DFT results

a dielectric-dependent hybrid with spin–orbit coupling run on KTa0.75Sb0.25O3/NaNbO3 on KTa0.75Sb0.25O3(001) finished: valence-band offset (KTa₀.₇₅Sb₀.₂₅O₃ minus NaNbO₃) = -0.404 eV, theoretical E_g(KTa₀.₇₅Sb₀.₂₅O₃) = 4.124 eV, theoretical E_g(NaNbO₃) = 3.160 eV
r2SCAN+rVV10 run on P3121 Se(10-10) on R-3m RbHoS2(10-11) finished: ideal work of separation = 0.26 J m-2, shortest film–substrate distance = 2.86 Å, interface dipole Δ = 0.91 eV
r²SCAN run on HfMo₂/ZnO(0001̄) stack finished: specific interfacial energy = -3.65 J m-2
r2SCAN+rVV10 with HSE06 band edges run on trigonal Si₃N₄(101̄0)/rhombohedral BaTiO₃(112̄0) interface finished: valence-band offset (Si₃N₄ minus BaTiO₃) = 1.99 eV, conduction-band offset (Si₃N₄ minus BaTiO₃) = 4.47 eV
r2SCAN with HSE06 band edges run on Pt₂Ga₃/ZnS(110) stack (remark: this method failed its lab check) finished: barrier height Φ_Bn = 1.68 eV, barrier height Φ_Bp = 1.68 eV
r2SCAN with HSE06 band edges run on IrSn2 on Si(111) (remark: this method failed its lab check) finished: barrier height Φ_Bn = 0.74 eV, barrier height Φ_Bp = 0.38 eV
r2SCAN+rVV10 with HSE06 band edges run on CoSi(110) on Cu₂GeSe₃(010) (remark: this method failed a lab check: a barrier's change between two metals on one substrate) finished: barrier height Φ_Bn = -0.02 eV, barrier height Φ_Bp = 0.50 eV
HSE06 run on MgGeP2 (I-42d) finished: theoretical bandgap including spin-orbit coupling = 2.09 eV [expt.: MgGeP2 (sphalerite, F-43m): band gap 2.0 eV]
r2SCAN+rVV10 run on Fm-3m NbC(100) on P42/nmc Zn3P2(001) (remark: this method failed a lab check: work of separation) finished: ideal work of separation = 0.72 J m-2
r2SCAN+rVV10 run on film of BaNb₄O₆(001) on InSe(0001) (P6₃/mmc) finished: shortest film–substrate distance = 3.23 Å, interface dipole Δ = -2.95 eV
r2SCAN with hybrid band edges run on amorphous LaPO₄ on GaN (remark: a learned potential made the glass; this method failed a lab check: barrier for electrons) finished: conduction-band offset (LaPO₄ minus GaN) = 3.285 eV
r²SCAN run on a-SiO₂/largely crystalline HfO₂ with a mixed LiO_x–NaO_x layer (75% Li, 25% Na) (remark: a learned potential made the glass) finished: ΔV_th = -1.028 V, Δt (thickness added to the stack) = 1.077 Å, excess energy per cation over the crystalline oxide = -0.856 eV